Calculated properties

When gas-phase ligand exchange between WBr5 and Al(C2H5)3 to form W(C2H5)Br4 and Al(C2H5)2Br is calculated with ωB97X-D3(BJ), the interatomic distance R(W-C) of the newly created bond in the first product is 2.10 Å, the Mayer's bond order for the new tungsten-carbon bond in the first-listed product is 1.00, the Hirshfeld stockholder charge on the first product's tungsten atom is 0.41 e, the d(Al–Br) of the new bond in the second product is 2.27 Å, the Al-Br Mayer BO (bond formed, product 2) is 1.12 and the Hirshfeld charge at the Al center of the second product is 0.54 e.